| compound | symmetry | method | theoretical electronic band gap [eV] |
|---|---|---|---|
| Ta3W2Mo | No. 123 | vdW-DF-cx | 0.0 |